Task: estimate the HSE06@PBE result for cooperite (PtS).
Answer: theoretical minimum direct band gap 1.677 eV
As measured, it has a band gap of 0.64 eV (thermal gap).

Q: What does GGA-PBEsol give for zincblende BeS in F-43m, cubic (uniaxial [110] strain of +0.5%)?
A: The cell volume per atom is 14.2 Å3/atom.

Task: estimate the GGA-PBEsol result for Pt2AgRu in P3m1, trigonal.
Answer: theoretical density 16.57 g/cm³, average nearest-neighbor distance ⟨dNN⟩ 2.694 Å, lattice constant a 2.735 Å, lattice constant c 9.270 Å and mean Pt-site bond distance (CN = 12) 2.772 Å

Task: estimate the GGA-PBEsol result for D022 Ni3Ta.
Answer: directionally averaged resistivity–mean free path product 13.29 10⁻¹⁶ Ω m², in-plane ρλ product 12.27 10⁻¹⁶ Ω m², c-axis resistivity–mean free path product 15.91 10⁻¹⁶ Ω m², Poisson's ratio νH in the Hill approximation 0.314, longitudinal wave velocity of the polycrystalline aggregate 5.568 km/s and aggregate shear-wave velocity VS 2.902 km/s

Q: What does GGA-PBE give for B20 GaPt (using the PtAl cell parameters)?
A: The density of states within about 0.2 eV of the Fermi energy is 0.201 states/eV per atom.

Q: What does r²SCAN give for HfRu in Pm-3m (on the lattice of TiRu)?
A: The electrical resistivity at 300 K is 3.4 micro-ohm cm.

Q: What does r²SCAN give for W2NbTa in P4/mmm, tetragonal?
A: The bulk modulus B is 251 GPa.

Task: estimate the optB88-vdW result for cubic CaF2.
Answer: CBM effective mass 0.55 m₀

Task: estimate the GGA-PBEsol result for C15 HfZn2 in Fd-3m (+0.8% biaxial strain in the (001) plane).
Answer: density of states within about 0.2 eV of the Fermi energy 1.127 states/eV per atom, direction-averaged Drude plasma frequency 3.920 eV, unscreened plasma energy in the basal plane 4.008 eV, bare c-axis plasma frequency ωp,c 3.740 eV, directionally averaged resistivity–mean free path product 9.347 10⁻¹⁶ Ω m² and in-plane ρλ product 8.713 10⁻¹⁶ Ω m²

Q: What does PET-OMat-S (machine-learned potential) give for InCuPd2 in P3m1, trigonal?
A: The bulk modulus B is 110 GPa.

Q: What does GGA-PBEsol give for W3Ta in P4/mmm, tetragonal?
A: The phonon-limited in-plane resistivity ρab at 300 K is 3.853 micro-ohm cm, the phonon resistivity ρph parallel to c at T = 300 K is 3.883 micro-ohm cm, the λ is 0.189 and the electron MFP at 300 K is 25.47 nm.

Q: What does GGA-PBEsol give for GaBAs2 in R3m (+1.6% biaxial strain in the (0001) plane)?
A: The GH is 61.46 GPa, the Hill Young's modulus EH is 148.0 GPa, the elastic tensor component C11 is 156.9 GPa, the elastic tensor component C12 is 38.01 GPa and the elastic tensor component C13 is 38.17 GPa.

Task: estimate the GGA-PBE result for ZnMgTe2 in P-4m2, tetragonal (remark: doubtful: it includes the strain energy of another functional's geometry).
Answer: mixing energy relative to ZnTe and MgTe in the F-43m structure 16.80 meV per atom

Q: What does GGA-PBEsol give for Ru2LaSi2 in I4/mmm, tetragonal (using the LaNi2Si2 cell parameters)?
A: The average nearest-neighbor distance ⟨dNN⟩ is 2.493 Å and the mean Ru-site bond distance (CN = 4) is 2.330 Å.

Q: What does LDA (VWN) give for berndtite (SnS2) in P-3m1, trigonal (-1% biaxial strain parallel to (0001))?
A: The theoretical band-gap energy is 1.12 eV.
As measured, unstrained SnS2 (hexagonal, P-3m1) has a band gap of 2.3 eV.

Task: estimate the WC result for wurtzite ZnO in P63mc, hexagonal.
Answer: theoretical minimum direct band gap 0.905 eV
As measured, it has a band gap of 3.2 eV (bulk).